DFT results

zirconia [Pca2_1, orthorhombic] / mBJ / electron effective mass: 1.42 m0
Be3HgZn3Se7 [R3m, rhombohedral] / r2SCAN / electron effective mass: 0.18 m0
orthorhombic ZnGeN2 [Pna21], +1.5% uniaxial strain along [100] / r2SCAN / electron effective mass: 0.19 m0
ZnInSnN3 [Cc, monoclinic] / r2SCAN / electron effective mass: 0.04 m0
8H-zinc sulfide [P6_3mc, hexagonal], ε_biax = +2.4% in the (11-20) plane, all other strains zero / LDA / electron effective mass: 0.15 m0; vs experimental value: unstrained ZnS (hexagonal (C6v)): electron mass 0.28 m_e (single crystal)
Cu4Zn2SiGeS8 [Amm2, orthorhombic] / LAK / electron effective mass: 0.31 m0
Mg4SnSiO8 [P3m1, trigonal] / LDA / electron effective mass: 0.41 m0
ZnPb3O4 [Amm2, orthorhombic] / vdW-DF3-opt2 / electron effective mass: 0.53 m0